## triclinic ordered Sb<sub>2</sub>Se<sub>2.25</sub>S<sub>0.75</sub> in P-1, #2, interstitial Ni (Ni<sub>i</sub>)
the study of a defect (r2SCAN+rVV10, against HSE06's band edges) results
ΔH<sub>f</sub> of the defect at E<sub>F</sub> = E<sub>VBM</sub> + E<sub>g</sub>/2 in its most favorable growth limit: 1.00 eV
formation energy of the interstitial with the Fermi level at midgap, referenced to the pure element: 0.43 eV

## orthorhombic Rb<sub>3</sub>InBi<sub>2</sub> in Ibam, #72, interstitial H (H<sub>i</sub>)
the study of a defect (r2SCAN+rVV10, against HSE06's band edges) results
ΔH<sub>f</sub> of the defect at E<sub>F</sub> = E<sub>VBM</sub> + E<sub>g</sub>/2 in its most favorable growth limit: 1.10 eV

## trigonal GaGeO<sub>3</sub> in P-31m, #162, Ge-site Sb (Sb<sub>Ge</sub>)
the study of a defect (r2SCAN, against HSE06's band edges, with one trapped carrier's self-interaction removed) results
ΔH<sub>f</sub> of the defect at E<sub>F</sub> = E<sub>VBM</sub> + E<sub>g</sub>/2 in its most favorable growth limit: 1.49 eV

## triclinic Hf<sub>2</sub>ON<sub>2</sub> in P1, #1, interstitial C (C<sub>i</sub>)
the study of a defect (r2SCAN, against HSE06's band edges) results
ΔH<sub>f</sub> of the defect at E<sub>F</sub> = E<sub>VBM</sub> + E<sub>g</sub>/2 in its most favorable growth limit: 2.50 eV
formation energy of the interstitial with the Fermi level at midgap, referenced to the pure element: 2.50 eV

## SnWO4 in Pnna, interstitial Na
the study of a defect (r2SCAN, against HSE06's band edges) results
ΔH<sub>f</sub> of the defect at E<sub>F</sub> = E<sub>VBM</sub> + E<sub>g</sub>/2 in its most favorable growth limit: 1.34 eV
formation energy of the interstitial with the Fermi level at midgap, referenced to the pure element: -1.02 eV

## tetragonal ordered Ge<sub>0.25</sub>Si<sub>0.75</sub> in P-4m2, #115, interstitial F (F<sub>i</sub>)
the study of a defect (r2SCAN, against HSE06's band edges) results
ΔH<sub>f</sub> of the defect at E<sub>F</sub> = E<sub>VBM</sub> + E<sub>g</sub>/2 in its most favorable growth limit: 2.54 eV
formation energy of the interstitial with the Fermi level at midgap, referenced to the pure element: -1.69 eV

## triclinic ordered Hf<sub>0.75</sub>Zr<sub>0.25</sub>O<sub>2</sub> in P-1, #2, interstitial Zn (Zn<sub>i</sub>)
the study of a defect (r2SCAN, against HSE06's band edges) results
ΔH<sub>f</sub> of the defect at E<sub>F</sub> = E<sub>VBM</sub> + E<sub>g</sub>/2 in its most favorable growth limit: 1.99 eV
formation energy of the interstitial with the Fermi level at midgap, referenced to the pure element: 1.99 eV

## monoclinic ordered Sc<sub>0.25</sub>Al<sub>0.75</sub>N in Cm, #8, Al-site Cd (Cd<sub>Al</sub>)
the study of a defect (r2SCAN, against HSE06's band edges) results
ΔH<sub>f</sub> of the defect at E<sub>F</sub> = E<sub>VBM</sub> + E<sub>g</sub>/2 in its most favorable growth limit: 1.96 eV

## cubic ordered In<sub>0.25</sub>Al<sub>0.75</sub>P in P-43m, #215, In-site Pd (Pd<sub>In</sub>)
the study of a defect (r2SCAN, against HSE06's band edges) results
ΔH<sub>f</sub> of the defect at E<sub>F</sub> = E<sub>VBM</sub> + E<sub>g</sub>/2 in its most favorable growth limit: 2.44 eV

## monoclinic Pb<sub>5</sub>Zr<sub>4</sub>TiO<sub>15</sub> in Cm, #8, Zr-site Y (Y<sub>Zr</sub>)
the study of a defect (r2SCAN, against HSE06's band edges) results
ΔH<sub>f</sub> of the defect at E<sub>F</sub> = E<sub>VBM</sub> + E<sub>g</sub>/2 in its most favorable growth limit: 0.51 eV

## ZrO2 in P42/nmc, interstitial Mg
the study of a defect (r2SCAN, against HSE06's band edges, with one trapped carrier's self-interaction removed) results
ΔH<sub>f</sub> of the defect at E<sub>F</sub> = E<sub>VBM</sub> + E<sub>g</sub>/2 in its most favorable growth limit: 0.10 eV
formation energy of the interstitial with the Fermi level at midgap, referenced to the pure element: -0.51 eV

## MgHgSeS in R3m, Sb on Se's site
the study of a defect (r2SCAN+rVV10, against HSE06's band edges) results
ΔH<sub>f</sub> of the defect at E<sub>F</sub> = E<sub>VBM</sub> + E<sub>g</sub>/2 in its most favorable growth limit: 1.47 eV

## β-MgMoO<sub>4</sub> in C2/m, #12, Mo antisite on the Mg site (Mo<sub>Mg</sub>)
the study of a defect (r2SCAN, against HSE06's band edges) results
ΔH<sub>f</sub> of the defect at E<sub>F</sub> = E<sub>VBM</sub> + E<sub>g</sub>/2 in its most favorable growth limit: 0.49 eV

## orthorhombic ordered CdTe<sub>0.25</sub>Se<sub>0.75</sub> in Pmm2, #25, Te-site C (C<sub>Te</sub>)
the study of a defect (r2SCAN+rVV10, against HSE06's band edges) results
ΔH<sub>f</sub> of the defect at E<sub>F</sub> = E<sub>VBM</sub> + E<sub>g</sub>/2 in its most favorable growth limit: 4.53 eV

## tetragonal ordered Mg<sub>0.2</sub>Hg<sub>0.8</sub>S in I-4m2, #119, interstitial Fe (Fe<sub>i</sub>)
the study of a defect (r2SCAN+rVV10, against HSE06's band edges) results
ΔH<sub>f</sub> of the defect at E<sub>F</sub> = E<sub>VBM</sub> + E<sub>g</sub>/2 in its most favorable growth limit: 0.37 eV
formation energy of the interstitial with the Fermi level at midgap, referenced to the pure element: -0.37 eV

## monoclinic Cs<sub>2</sub>SiS<sub>3</sub> in C2/m, #12, interstitial Na (Na<sub>i</sub>)
the study of a defect (r2SCAN, against HSE06's band edges, with one trapped carrier's self-interaction removed) results
ΔH<sub>f</sub> of the defect at E<sub>F</sub> = E<sub>VBM</sub> + E<sub>g</sub>/2 in its most favorable growth limit: 0.69 eV
formation energy of the interstitial with the Fermi level at midgap, referenced to the pure element: -0.40 eV

## orthorhombic GaO in Imm2, #44, Ga antisite on the O site (Ga<sub>O</sub>)
the study of a defect (r2SCAN, against HSE06's band edges) results
ΔH<sub>f</sub> of the defect at E<sub>F</sub> = E<sub>VBM</sub> + E<sub>g</sub>/2 in its most favorable growth limit: 2.60 eV

## monoclinic Mg<sub>3</sub>Se<sub>2</sub>S in Cc, #9, Mg-site Ti (Ti<sub>Mg</sub>)
the study of a defect (r2SCAN+rVV10, against HSE06's band edges) results
ΔH<sub>f</sub> of the defect at E<sub>F</sub> = E<sub>VBM</sub> + E<sub>g</sub>/2 in its most favorable growth limit: 1.12 eV

## M'-YTaO<sub>4</sub>, Y-site Sr (Sr<sub>Y</sub>)
the study of a defect (r2SCAN, against HSE06's band edges, with one trapped carrier's self-interaction removed) results
ΔH<sub>f</sub> of the defect at E<sub>F</sub> = E<sub>VBM</sub> + E<sub>g</sub>/2 in its most favorable growth limit: 0.43 eV

## tetragonal Ag<sub>2</sub>MgGeO<sub>4</sub> in I-4, #82, Mg self-interstitial (Mg<sub>i</sub>)
the study of a defect (r2SCAN, against HSE06's band edges) results
ΔH<sub>f</sub> of the defect at E<sub>F</sub> = E<sub>VBM</sub> + E<sub>g</sub>/2 in its most favorable growth limit: 2.63 eV
formation energy of the interstitial with the Fermi level at midgap, referenced to the pure element: -3.25 eV

## orthorhombic Mg<sub>2</sub>GeSiN<sub>4</sub> in Pmn2<sub>1</sub>, #31, interstitial Be (Be<sub>i</sub>)
the study of a defect (r2SCAN, against HSE06's band edges) results
ΔH<sub>f</sub> of the defect at E<sub>F</sub> = E<sub>VBM</sub> + E<sub>g</sub>/2 in its most favorable growth limit: 2.88 eV
formation energy of the interstitial with the Fermi level at midgap, referenced to the pure element: 1.32 eV

## monoclinic Zn<sub>3</sub>TeS<sub>2</sub> in Cc, #9, interstitial Li (Li<sub>i</sub>)
the study of a defect (r2SCAN, against HSE06's band edges) results
ΔH<sub>f</sub> of the defect at E<sub>F</sub> = E<sub>VBM</sub> + E<sub>g</sub>/2 in its most favorable growth limit: 0.65 eV
formation energy of the interstitial with the Fermi level at midgap, referenced to the pure element: -0.63 eV

## InP, In-site Ni (Ni<sub>In</sub>)
the study of a defect (r2SCAN+rVV10, against HSE06's band edges) results
ΔH<sub>f</sub> of the defect at E<sub>F</sub> = E<sub>VBM</sub> + E<sub>g</sub>/2 in its most favorable growth limit: 1.89 eV

## rhombohedral KNbO<sub>3</sub> in R3m, #160, K vacancy (V<sub>K</sub>)
the study of a defect (r2SCAN, against HSE06's band edges) results
ΔH<sub>f</sub> of the defect at E<sub>F</sub> = E<sub>VBM</sub> + E<sub>g</sub>/2 in its most favorable growth limit: 0.68 eV

## trigonal ordered Ge<sub>0.5</sub>Si<sub>0.5</sub>O<sub>2</sub> in P3<sub>1</sub>21, #152, interstitial Zn (Zn<sub>i</sub>)
the study of a defect (r2SCAN, against HSE06's band edges) results
ΔH<sub>f</sub> of the defect at E<sub>F</sub> = E<sub>VBM</sub> + E<sub>g</sub>/2 in its most favorable growth limit: 1.38 eV
formation energy of the interstitial with the Fermi level at midgap, referenced to the pure element: 0.69 eV

## tetragonal Bi<sub>2</sub>O<sub>2</sub>Te in I4/mmm, #139, interstitial P (P<sub>i</sub>)
the study of a defect (r2SCAN, against HSE06's band edges) results
ΔH<sub>f</sub> of the defect at E<sub>F</sub> = E<sub>VBM</sub> + E<sub>g</sub>/2 in its most favorable growth limit: 7.00 eV
formation energy of the interstitial with the Fermi level at midgap, referenced to the pure element: 2.63 eV

## monoclinic TiSi<sub>2</sub>O<sub>6</sub> in C2/c, #15, Si-site Mn (Mn<sub>Si</sub>)
the study of a defect (r2SCAN, against HSE06's band edges) results
ΔH<sub>f</sub> of the defect at E<sub>F</sub> = E<sub>VBM</sub> + E<sub>g</sub>/2 in its most favorable growth limit: 1.88 eV
ΔH<sub>f</sub> of the defect at E<sub>F</sub> = E<sub>VBM</sub> + E<sub>g</sub>/2 on its energetically preferred site, in its most favorable growth limit: 1.88 eV

## orthorhombic BaMg<sub>2</sub>O<sub>3</sub> in Immm, #71, interstitial Na (Na<sub>i</sub>)
the study of a defect (r2SCAN, against HSE06's band edges) results
ΔH<sub>f</sub> of the defect at E<sub>F</sub> = E<sub>VBM</sub> + E<sub>g</sub>/2 in its most favorable growth limit: 2.46 eV
formation energy of the interstitial with the Fermi level at midgap, referenced to the pure element: 2.46 eV

## monoclinic ordered Ga<sub>0.75</sub>Al<sub>0.25</sub>N in Pm, #6, Al-site Co (Co<sub>Al</sub>)
the study of a defect (r2SCAN, against HSE06's band edges) results
ΔH<sub>f</sub> of the defect at E<sub>F</sub> = E<sub>VBM</sub> + E<sub>g</sub>/2 in its most favorable growth limit: 2.57 eV

## NdIO5 in C2/c, I on O's site
the study of a defect (r2SCAN, against HSE06's band edges) results
ΔH<sub>f</sub> of the defect at E<sub>F</sub> = E<sub>VBM</sub> + E<sub>g</sub>/2 in its most favorable growth limit: 5.12 eV

## monoclinic Ga<sub>3</sub>AsTe<sub>2</sub>Se in Cm, #8, Ga-site Fe (Fe<sub>Ga</sub>)
the study of a defect (r2SCAN+rVV10, against HSE06's band edges) results
ΔH<sub>f</sub> of the defect at E<sub>F</sub> = E<sub>VBM</sub> + E<sub>g</sub>/2 in its most favorable growth limit: 0.70 eV

## α-TeO<sub>2</sub>, Te-site Sb (Sb<sub>Te</sub>)
the study of a defect (r2SCAN, against HSE06's band edges, with one trapped carrier's self-interaction removed) results
ΔH<sub>f</sub> of the defect at E<sub>F</sub> = E<sub>VBM</sub> + E<sub>g</sub>/2 in its most favorable growth limit: 0.54 eV